Crystal & Symmetry & Case & Theory & Remark & E$_f$ [eV] \\
\hline
monoclinic Nb$_3$Mo$_5$CN$_7$ & Pm, no. 6 & neutral C$_{N}$ (site 3 of 7), 32-atom cell, μ$_i$ = μ$_i$(pure element) & DFT-HSE06 & doubtful: it includes the strain energy of another functional's geometry & 0.77 \\
orthorhombic MgCd$_3$O$_4$ & Cmmm, no. 65 & neutral Vac$_{Cd}$ (site 1 of 2), 32-atom cell, μ$_i$ = μ$_i$(pure element) & PET-OMat-S (machine-learned potential) & - & 2.95 \\
orthorhombic Pt$_2$PdGe & Fmmm, no. 69 & neutral Ge$_{Pd}$, 32-atom cell, μ$_i$ = μ$_i$(pure element) & PET-MAD-S 1.6 (machine-learned potential) & - & 1.16 \\
hexagonal RbScSe$_2$O$_6$ & P6$_3$mc, no. 186 & neutral Vac$_{O}$ (3-fold site), 40-atom cell, μ$_i$ = μ$_i$(pure element) & optPBE-vdW & doubtful: it includes the strain energy of another functional's geometry & 2.93 \\
orthorhombic NiCu$_{11}$Sn$_4$ & Pmm2, no. 25 & neutral C$_{i}$, 32-atom cell, μ$_i$ = μ$_i$(pure element) & AM05 & doubtful: it includes the strain energy of another functional's geometry & 2.91 \\
Pd3Cu13 & Amm2 & neutral Pd-on-Cu antisite (site 5 of 7), 32-atom cell, Pd-rich & DFT (LDA) & doubtful: it includes the strain energy of another functional's geometry & -0.28 \\
orthorhombic CuMnZrS$_4$ & Imma, no. 74 & neutral Mn$_{Zr}$, 28-atom cell, μ$_i$ = μ$_i$(pure element) & DFT-r2SCAN & - & 2.99 \\
tetragonal Zr$_2$Ir$_2$NiCuAl$_2$ & P-4m2, no. 115 & neutral Ni$_{Al}$, 32-atom cell, μ$_i$ = μ$_i$(pure element) & r2SCAN+rVV10 & doubtful: it includes the strain energy of another functional's geometry & 1.89 \\
La2Ni2Zn & Immm & neutral Zn vacancy, 30-atom cell, from the pure elements & DFT-r2SCAN & - & 1.55 \\
Ga6PAs4Sb & Cm & neutral As-on-Ga antisite (site 6 of 6), 36-atom cell, from the pure elements & DFT (LDA) & - & 1.93 \\
cubic AuInSb & F-43m, no. 216 & neutral Sb$_{Au}$, 48-atom cell, μ$_i$ = μ$_i$(pure element) & DFT-PBEsol & doubtful & 0.84 \\
cubic MgLa$_7$ & Fm-3m, no. 225 & neutral La$_{Mg}$, Mg-rich limit, 32-atom supercell & DFT-HSE06 & doubtful: it includes the strain energy of another functional's geometry & 0.36 \\